Calculated properties

compound	system	theory	remark	out-of-plane electric field in the film (negative if it opposes the polarization) [MV/cm]
T-phase (P4mm) BaTiO₃ (001) layer between two grounded Rh (001) contacts	16-cation-layer film, bottom/top termination TiO₂/BaO, fcc-Rh strained to the film lattice, abrupt monodomain model, upward polarization obtained by spontaneous switching of the downward state	RPBE on r2SCAN+rVV10 geometries	not checked against measurements	0.9
a shorted capacitor of wurtzite Al0.75Sc0.25N (0001) between Cu(111) electrodes	8 cation planes thick, ordered alloy with zigzag chains of the rarer cation, fcc Cu strained to fit the film, abrupt single-domain model	r2SCAN+rVV10	not checked against measurements	0.4
Zr/o-Hf₀.₅Zr₀.₅O₂/Zr stack in short circuit ((001)-oriented Pca2_1 film, (0001)-oriented metal)	abrupt monodomain MFM stack, ordered alloy of 8 cation layers, hcp Zr strained to the ferroelectric's lattice, P with respect to cubic fluorite	TASK on r2SCAN+rVV10 geometries	not checked against measurements; the electrode is strained by up to 6.6%; an electrode reconstructed	2.4
a shorted capacitor of tetragonal (P4mm) BaTiO3 (001) between TiN(001) electrodes	16 cation planes thick, ending in TiO2 below and BaO above, rock-salt TiN strained to fit the film, abrupt single-domain model, polarized toward the top interface	TASK on r2SCAN+rVV10 geometries	not checked against measurements; the electrode is strained by up to 6.1%; carriers spilled into the film in r2SCAN+rVV10, so barriers and fields reflect a pinned band edge, not the interface	-0.7
Ru/o-Hf₀.₅Zr₀.₅O₂/Ru stack in short circuit ((111)-oriented Pca2_1 film, (0001)-oriented metal)	6 cation planes thick, ordered alloy, hcp Ru strained to fit the film, abrupt single-domain model, polarization counted from cubic fluorite, with Y in place of all the outermost cations and 1/2 O removed for each outermost cation at its top interface, polarized away from the top interface	LDA on r2SCAN+rVV10 geometries	not checked against measurements	-3.4
short-circuited ZrN(111)/Pca2_1-HfO₂(001)/ZrN(111) heterostructure with each electrode terminated by its N plane	8 cation layers thick, ZrN (NaCl structure) strained to the film's in-plane lattice, single-domain state, abrupt interfaces, polarization zero at cubic fluorite	RPBE on r2SCAN+rVV10 geometries	not checked against measurements; the electrode is strained by up to 6.9%; an electrode reconstructed	6.6
wurtzite-phase Al₀.₆₇Sc₀.₃₃N(0001) layer between two tungsten (110) contacts held at the same potential	6 cation layers, cation-ordered alloy with the minority species in zigzag chains, body-centered cubic W strained into lattice match with the film, sharp-interface monodomain model	TASK on r2SCAN+rVV10 geometries	not checked against measurements; the film is so thin that its interfaces distort its middle	5.3
tetragonal-phase (P4mm) PbTiO₃(001) with RuO₂-terminated SrRuO₃(001) top and bottom contacts shorted together	21 cation planes with PbO outermost, SrRuO₃ (Pm-3m perovskite) strained to the film's in-plane cell, sharp-interface monodomain model	LDA on r2SCAN+rVV10 geometries	not checked against measurements; carriers spilled into the film in r2SCAN+rVV10, so barriers and fields reflect a pinned band edge, not the interface	-2.9
capacitor at V = 0 (film: wurtzite Al₀.₆₇Sc₀.₃₃N (0001), both electrodes: TiN (111) with Ti termination)	monodomain ordered-alloy ferroelectric (zigzag minority-cation chains) 16 cation layers thick, B1 TiN constrained to its in-plane lattice, abrupt interfaces	r2SCAN+rVV10	not checked against measurements; the electrode is strained by up to 5.6%	3.0
a shorted capacitor of wurtzite Al0.67Sc0.33N (0001) between Al-ended IrAl(001) electrodes	8 cation planes thick, ordered alloy with zigzag chains of the rarer cation, CsCl-type IrAl strained to fit the film, abrupt single-domain model	r2SCAN+rVV10	not checked against measurements; the electrode is strained by up to 5.7%	7.1
Mo/o-Hf₀.₅Zr₀.₅O₂/Mo stack in short circuit ((001)-oriented Pca2_1 film, (110)-oriented metal)	8 cation planes thick, ordered alloy, bcc Mo strained to fit the film, abrupt single-domain model, polarization counted from cubic fluorite, with Ta in place of all the outermost cations and 1/2 O added for each outermost cation at its top interface, polarized away from the top interface	PBEsol on r2SCAN+rVV10 geometries	not checked against measurements	-2.9
a shorted capacitor of tetragonal (P4mm) PbTiO3 (001) between Pt(001) electrodes	25 cation planes thick, ending in TiO2, fcc Pt strained to fit the film, abrupt single-domain model	TASK on r2SCAN+rVV10 geometries	not checked against measurements	-1.0
tetragonal-phase (P4mm) BaTiO₃(001) with RuO₂-terminated SrRuO₃(001) top and bottom contacts shorted together	ferroelectric thickness 17 cation layers, BaO terminal planes, -1% strain along both in-plane axes, cubic perovskite SrRuO₃ contacts strained to match the film, ideally abrupt interfaces, one domain	TASK on r2SCAN+rVV10 geometries	not checked against measurements; sensitive to spin; a band edge is near the Fermi level in r2SCAN+rVV10, so carriers may spill into the film	-3.4
PbZr₀.₅Ti₀.₅O₃(001) slab in the tetragonal P4mm phase between two O-terminated RuO₂(101) contacts held at equal potential	11 cation planes thick, ending in PbO, ordered alloy, rutile RuO2 strained to fit the film, single domain	PBEsol on r2SCAN+rVV10 geometries	not checked against measurements; the electrode is strained by up to 5.5%; an interface reacted	-3.4
a shorted capacitor of wurtzite Al0.67Sc0.33N (0001) between RuO2-ended SrRuO3(001) electrodes	8 cation planes thick, ordered alloy with zigzag chains of the rarer cation, cubic perovskite SrRuO3 strained to fit the film, single domain	PBEsol on r2SCAN+rVV10 geometries	not checked against measurements; the electrode is strained by up to 6.2%; an electrode reconstructed; an interface reacted; a band edge is near the Fermi level in r2SCAN+rVV10, so carriers may spill into the film	-7.1
wurtzite-phase AlN(0001) layer between two niobium (110) contacts held at the same potential	MFM stack with abrupt interfaces, single-domain FE of 8 cation layers, BCC niobium strained to the FE lattice	PBEsol on r2SCAN+rVV10 geometries	not checked against measurements	2.6
a shorted capacitor of tetragonal (P4mm) KNbO3 (001) between Ir(001) electrodes	17 cation planes thick, ending in NbO2, fcc Ir strained to fit the film, abrupt single-domain model	TASK on r2SCAN+rVV10 geometries	not checked against measurements; sensitive to the k-mesh; carriers spilled into the film in r2SCAN+rVV10, so barriers and fields reflect a pinned band edge, not the interface	-2.7
short-circuited WN(0001)/Pca2_1-ZrO₂(111)/WN(0001) heterostructure with each electrode terminated by its W plane	monodomain ferroelectric 6 cation layers thick, NiAs-phase WN strained to be commensurate with it, sharp interfaces, zero of polarization at cubic fluorite	PBEsol on r2SCAN+rVV10 geometries	not checked against measurements	3.7
short-circuited TaN(111)/Pca2_1-ZrO₂(001)/TaN(111) heterostructure with each electrode terminated by its Ta plane	8 cation layers thick, TaN (NaCl structure) strained to the film's in-plane lattice, single-domain state, abrupt interfaces, polarization zero at cubic fluorite	LDA on r2SCAN+rVV10 geometries	not checked against measurements; an electrode reconstructed	2.9
W/o-Hf₀.₅Zr₀.₅O₂/W stack in short circuit ((001)-oriented Pca2_1 film, (110)-oriented metal)	down-polarized monodomain film of 8 cation planes, chemically ordered, abrupt contacts, mismatch taken up by straining the bcc W, cubic fluorite as the zero of P, top contact with a complete La layer replacing the outermost cations and 1/2 O missing per cation replaced	LDA on r2SCAN+rVV10 geometries	not checked against measurements	-1.8
T-phase (P4mm) BaTiO₃ (001) layer between two grounded Au (001) contacts	17 cation planes thick, ending in BaO, fcc Au strained to fit the film, abrupt single-domain model	r2SCAN+rVV10	not checked against measurements	-1.5
a shorted capacitor of polar (Pca21) Hf0.5Zr0.5O2 (111) between Pd(111) electrodes	6 cation planes thick, ordered alloy, fcc Pd strained to fit the film, abrupt single-domain model, polarization counted from cubic fluorite	RPBE on r2SCAN+rVV10 geometries	not checked against measurements	-1.1
Re/o-ZrO₂/Re stack in short circuit ((001)-oriented Pca2_1 film, (0001)-oriented metal)	8 cation layers thick, hcp Re strained to match the film, abrupt interfaces, single domain, polarization relative to cubic fluorite	RPBE on r2SCAN+rVV10 geometries	not checked against measurements; the electrode is strained by up to 6.0%	3.1
a shorted capacitor of wurtzite Al0.67Sc0.33N (0001) between Ir(110) electrodes	8 cation planes thick, ordered alloy with zigzag chains of the rarer cation, fcc Ir strained to fit the film, abrupt single-domain model	TASK on r2SCAN+rVV10 geometries	not checked against measurements	-4.1